{"formula": "Fe₂Ti₃Sb(PO₄)₆", "sg": "No. 1", "xc": "r2SCAN+U", "EFG Vzz (Sb) [×10²¹ V/m²]": -5.64, "electric field gradient asymmetry η at the antimony nucleus": 0.31, "magnitude of the Sb quadrupole coupling constant [MHz]": 74.0, "frequency of the uppermost Sb NQR line [MHz]": 21.8}